First-principles data

[r²SCAN+rVV10] Y4Se3 [R-3m]: D(EF) = 0.43 per eV per atom
[DFT (r2SCAN)] Ag₅Al [P-62m]: D(EF) = 0.23 per eV per atom
[DFT (r2SCAN)] La₂Pd₆Ga [R-3m]: D(EF) = 0.35 per eV per atom
[DFT (r2SCAN)] YCuSn [P6₃mc]: D(EF) = 0.12 per eV per atom
[DFT (r2SCAN)] PdVS₂ [R3m]: D(EF) = 0.50 per eV per atom
[DFT (r2SCAN)] V₅Mo₅Si₆ [Amm2]: D(EF) = 0.71 per eV per atom
[DFT (r2SCAN)] Hf₃Pt₄ [R-3]: D(EF) = 0.48 per eV per atom
[DFT (r2SCAN)] La2MgAu3Ga4 [P-4m2]: D(EF) = 0.43 per eV per atom